According to OFR2, orthorhombic Hf$_{4}$CN (space group Cmmm) has a density of states within about 0.2 eV of the Fermi level of 0.441 states/eV per atom.
According to DFT-HSE06, the (10$\bar{1}$0) face of NiAs-type NiPo (14.4 Å slab) has a density of states within about 0.2 eV of the Fermi level of 0.402 states/eV per atom.
At the DFT-PBEsol level, monoclinic Pt$_{2}$Ni$_{5}$ (space group C2/m) shows a density of states within about 0.2 eV of the Fermi level of 1.514 states/eV per atom, a spin polarisation near the Fermi level of -67.86 % and a largest spin moment on one atom of 0.723 μB.
At the rVV10 level, a sheet of WSnS4 (space group Cm) (1 layer) shows a density of states within about 0.2 eV of the Fermi level of 0.367 states/eV per atom.
According to DFT-r2SCAN, a (001)-cut slab of Hf$_{2}$Sn (thickness: approx. 14 Å) has a density of states within about 0.2 eV of the Fermi level of 1.077 states/eV per atom.
According to HISS, the (001) face of tetragonal ZrCo$_{4}$Ge$_{6}$ (space group I$\bar{4}$2m) (12.8 Å slab) has a density of states within about 0.2 eV of the Fermi level of 0.273 states/eV per atom.
According to r2SCAN+SOC, the (110) surface of AgAl8 (space group I4/mmm) (12.1 Å film) (remark: doubtful) has a density of states within about 0.2 eV of the Fermi level of 0.350 states/eV per atom.
According to vdW-DF3-opt2, the (100) surface of SrRuRhP2 (space group I-4m2) (7.9 Å film) has a density of states within about 0.2 eV of the Fermi level of 0.520 states/eV per atom.
At the DFT-PBEsol level, the (001) surface of Au6Cu5In (space group P2/m) (6.6 Å film) (remark: doubtful) shows a density of states within about 0.2 eV of the Fermi level of 0.461 states/eV per atom.
At the r2SCAN+D3(BJ)+SOC level, the (001) face of cubic LaRhSi (space group P2$_{1}$3) (6.3 Å slab) shows a density of states within about 0.2 eV of the Fermi level of 0.598 states/eV per atom.
At the MS-B86bl level, the (11$\bar{2}$0) face of trigonal Y$_{3}$PtZn$_{2}$ (space group P$\bar{3}$m1) (9.8 Å slab) shows a density of states within about 0.2 eV of the Fermi level of 0.666 states/eV per atom.
According to DFT-HSE06, the (11$\bar{2}$0) face of hexagonal Zr$_{4}$GaPN$_{2}$ (space group P$\bar{6}$m2) (8.3 Å slab) has a density of states within about 0.2 eV of the Fermi level of 0.343 states/eV per atom.
According to DFT (LDA), a free-standing 2D crystal of tetragonal Hf$_{2}$NbTe$_{2}$ (space group I4/mmm) (layer number N = 1) (remark: doubtful) has a density of states within about 0.2 eV of the Fermi level of 0.539 states/eV per atom.
At the BEEF-vdW level, the (11$\bar{2}$0) face of rhombohedral Ti$_{2}$ZrMoC$_{4}$ (space group R3m) (7.8 Å slab) shows a density of states within about 0.2 eV of the Fermi level of 0.373 states/eV per atom.
At the DFT (LDA) level, the (001) face of rock-salt InSe (17.4 Å slab) shows a density of states within about 0.2 eV of the Fermi level of 0.442 states/eV per atom.
According to HSE12, trigonal Li$_{3}$TbBi$_{2}$ (space group P$\bar{3}$m1) has a density of states within about 0.2 eV of the Fermi level of 0.021 states/eV per atom, a spin polarisation near the Fermi level of 94.32 % and a largest spin moment on one atom of 6.079 μB.
At the HSE12 level, the (100) surface of TiAgIn (space group C2/m) (14.3 Å film) shows a density of states within about 0.2 eV of the Fermi level of 0.278 states/eV per atom, a spin polarisation near the Fermi level of -4.90 % and a largest spin moment on one atom of 1.524 μB.
At the DFT (LDA) level, Mg3Ga (space group Pm-3m) shows a density of states within about 0.2 eV of the Fermi level of 0.383 states/eV per atom and a mean Fermi velocity of 10.64 10⁵ m/s.
According to BEEF-vdW, the (001) face of orthorhombic Y$_{2}$Ge$_{3}$ (space group Immm) (4.2 Å slab) has a density of states within about 0.2 eV of the Fermi level of 1.107 states/eV per atom.
According to BEEF-vdW, the (110) face of orthorhombic La$_{2}$RhSn$_{4}$ (space group Amm2) (8.1 Å slab) has a density of states within about 0.2 eV of the Fermi level of 0.730 states/eV per atom.
At the r2SCAN+rVV10 level, the (100) face of orthorhombic Sn$_{2}$SbSe$_{4}$ (space group Fdd2) (6.9 Å slab) shows a density of states within about 0.2 eV of the Fermi level of 0.372 states/eV per atom.
According to DFT-HSE06, the (100) surface of CaPtSiGe2 (space group I4mm) (13.1 Å film) has a density of states within about 0.2 eV of the Fermi level of 0.289 states/eV per atom.
According to DFT-HSE06, the (110) face of L10 TaIr (10.1 Å slab) has a density of states within about 0.2 eV of the Fermi level of 0.844 states/eV per atom.
According to DFT (LDA), the (10$\bar{1}$0) face of rhombohedral CaTaN$_{2}$ (space group R$\bar{3}$m) (5.4 Å slab) has a density of states within about 0.2 eV of the Fermi level of 0.348 states/eV per atom.
According to DFT-PBEsol, the (100) face of tetragonal Fe$_{2}$Al (space group I4/mmm) (4.3 Å slab) has a density of states within about 0.2 eV of the Fermi level of 1.232 states/eV per atom, a spin polarisation near the Fermi level of -61.29 % and a largest spin moment on one atom of 2.703 μB.
According to MVS, a free-standing 2D crystal of monoclinic NbTi$_{2}$Sn$_{2}$S$_{10}$ (space group C2/m) (N = 2 layers) (remark: doubtful: the cells may differ in a second way, such as a distortion that only some of them made, so their differences needn't come from the stated change) has a density of states within about 0.2 eV of the Fermi level of 0.187 states/eV per atom.
At the DFT-PBEsol level, the (010) surface of WSi3C4 (space group Cm) (7.7 Å film) shows a density of states within about 0.2 eV of the Fermi level of 0.287 states/eV per atom.
According to rev-vdW-DF2, a (110)-cut slab of LaYInGa (approx. thickness 8 Å, Tl instead of the outermost In) has a density of states within about 0.2 eV of the Fermi level of 1.218 states/eV per atom.
According to DFT-PBEsol, the (110) face of tetragonal Ti$_{3}$Ni$_{2}$ (space group P4/mmm) (8.4 Å slab) has a density of states within about 0.2 eV of the Fermi level of 1.124 states/eV per atom.
According to rVV10, a free-standing 2D crystal of beta-TcCl$_{3}$ (layer number N = 1) has a density of states within about 0.2 eV of the Fermi level of 1.163 states/eV per atom.
According to DFT-PBEsol, orthorhombic BaSnBi$_{2}$ (space group Cmcm) (remark: doubtful) has a density of states within about 0.2 eV of the Fermi level of 0.419 states/eV per atom.
According to DFT-PBEsol, the (10$\bar{1}$0) face of hexagonal Y$_{3}$RuGa$_{3}$Ge$_{2}$ (space group P$\bar{6}$2m) (17.9 Å slab) has a density of states within about 0.2 eV of the Fermi level of 0.486 states/eV per atom.